r2SCAN meta-GGA gives IrTe2 on ZnSe(001) an interfacial energy σ of 0.85 J/m².